Calculated properties

V3GeN (Cmcm), biaxially strained by +3.6% in the (001) plane by CHGNet 0.3.0 (machine-learned potential) → strain energy 10.43 meV per atom, avg. in-plane stress (+ = tension) 4.204 GPa
MnRu2Sb (Fm-3m) by DFT-PBEsol → ΔE_f -0.1 eV per atom
CdAuSb (P63mc) by DFT-r2SCAN → compression modulus 73 GPa
AuGaS2 (I-42d) by DFT (LDA) → average volume per atom 21 Å^3/atom
K5AuCl4 (C2/m) by PET-OMAD-S+D3(BJ) (machine-learned potential) → shear modulus (VRH average) 9.44 GPa, VRH-averaged elastic modulus E 24.73 GPa, polycrystalline Poisson's ratio ν (Hill average) 0.310, polycrystalline longitudinal elastic wave velocity v_l 3.382 km s⁻¹, v_t (polycrystal) 1.776 km s⁻¹, Debye temperature (elastic) 191.1 K
ZnTa2O6 (C2), biaxially strained by -2.4% in the (001) plane by DFT-PBEsol → strain energy 11.57 meV per atom, avg. in-plane stress (+ = tension) -5.849 GPa
SrInVF6 (P312) by DFT-HSE06 → net magnetic moment μ 0.2 μ_B/atom
CdPb4S4Se (R3m), under uniaxial strain of +0.75% in the [11-20] direction by WC → calculated band-gap energy 0.5 eV
SrTa2O6 (C2/m), +0.5% biaxial strain in the (100) plane by DFT-r2SCAN → calculated band-gap energy 4.6 eV; vs measured: unstrained SrTa2O6 (orthorhombic, Pnma): band gap = 4.4 eV
Rb2KAg3Sb2 (R-3m) by DFT-PBEsol → electron effective mass 0.31 m_e
FeSc2Si2 (Immm) by DFT-r2SCAN → average volume per atom 16 Å^3/atom
Al4GaN5 (I-4m2) by vdW-DF-C09 (remark: doubtful: it includes the strain energy of another functional's geometry) → ΔE_f -1.5 eV per atom
SmAu2Ge2 (I4/mmm) by DFT-PBEsol → ΔE_f -0.6 eV per atom
CuAs2O6 (P-1), under uniaxial strain of -2.4% in the [010] direction by rev-vdW-DF2 → largest single-site spin moment (m_max) 0.567 μB, strain energy 3.610 meV per atom, σ (uniaxial, tension positive) -3.252 GPa
Ta5AgIn4 (P4/mmm) by DFT-r2SCAN → ΔE_f 0.2 eV per atom
C24H16F4I2N2 (P-1), under uniaxial strain of +2.4% in the [010] direction by r2SCAN+D3(BJ) (remark: doubtful) → electron effective mass 5.90 m_e
In6N4PAs (P3m1) by DFT-PBEsol → compression modulus 95 GPa
B3P2As (P3m1) by GFN1-xTB (tight binding) → electron effective mass 0.46 m_e
La2Sn2Ge (Cmcm) by DFT-PBEsol → calculated band-gap energy 0.0 eV
PdAl2 (Fm-3m), -1% biaxial strain in the (110) plane by r2SCAN-L → average volume per atom 17 Å^3/atom
ordered Ga0.375Al0.625As0.375Sb0.625 (R3m) by DFT-r2SCAN → unit-cell edge length a 4.232 Å, lattice parameter c 82.89 Å, mass per unit volume 4.563 g/cm3, mean nearest-neighbor separation 2.553 Å
MgSn2Se3 (C2/m), Immm-ordered by DFT-HSE06 → unit-cell edge length a 7.201 Å, b lattice parameter 12.47 Å, lattice parameter c 4.102 Å, mass per unit volume 5.468 g/cm3, mean nearest-neighbor separation 2.836 Å
ordered In0.2Ga0.8P0.8Sb0.2 (Imm2) by DFT (LDA) (remark: doubtful: it includes the strain energy of another functional's geometry) → ΔE_f -0.3 eV per atom
UIr6Ge6 (P6/mmm) by DFT-r2SCAN (remark: not the ground state) → N(E) within ~0.4 eV of E_F 0.442 states/eV per atom, spin polarization around the Fermi energy 30.72 %, largest single-site spin moment (m_max) 1.981 μB
V5MnOs4 (P4/mmm) by PBEsol+DMFT → largest paramagnetic-state d-shell local moment at long times 0.294 μB, largest equal-time local magnetic moment of any d shell 1.901 μB, quasiparticle mass enhancement 1.254
Li2InAsI6 (R-3) by DFT-PBEsol → Debye temperature (elastic) 136.1 K
ZrP2O6F2 (P-3m1) by rev-vdW-DF2 → ΔE_f -2.9 eV per atom
CoNi2InSb (P-6m2), under uniaxial strain of -0.75% in the [1-100] direction by PBEsol+DMFT → calculated band-gap energy 0.0 eV
ordered Na2CuI2.5Cl0.5 (C2/m) by DFT-HSE06 → calculated direct gap E_g,dir 3.254 eV, directional harmonic mean hole mass ⟨1/m_h*⟩⁻¹ 0.833 m_e
EuZn (Pnma), constrained to the EuAg lattice by DFT-r2SCAN → compression modulus 26 GPa
CaLa2Se3 (P-3m1) by vdW-DF3-opt2 → N(E) within ~0.2 eV of E_F 0.414 states/eV per atom
Ti6Fe2Co3Ir (I4mm), biaxially strained by -3% in the (110) plane by DFT-PBEsol → unit-cell edge length a 4.200 Å, lattice parameter c 17.30 Å, mass per unit volume 8.372 g/cm3, mean nearest-neighbor separation 2.532 Å, shortest Ir–neighbor distance in the first coordination shell 2.579 Å, distance from Ir to its farthest first-shell neighbor 2.593 Å